PBEsol run on MgSiAs2 (Pna21) finished: ΔE_f = -0.29 eV/atom